[PET-OMat-S (machine-learned potential)] IrNiGe2 (Pmn21), +1% biaxial strain in the (001) plane: volume per atom = 15.1 Å³ per atom
[DFT-PBEsol] Cu2Zn3O5 (R3m): volume per atom = 11.5 Å³ per atom
[MACE-MPA-0 (machine-learned potential)] CaTi3O6 (P4/mmm): volume per atom = 11.7 Å³ per atom
[GFN1-xTB (tight binding)] SnGe (P6_3mc): volume per atom = 28.3 Å³ per atom